HISS+SOC run on CaB2TiO6 [R-3c] finished: wavenumber of the lowest-lying optical phonon at the Brillouin zone centre (negative if imaginary) = 72.04 cm⁻¹
sX-LDA run on ZrTe [I41md] finished: calculated band gap = 0.00 eV